Calculated properties

HSE06 gives Zn$_3$HgSTe$_3$ in #156 a calculated smallest direct gap of 0.525 eV.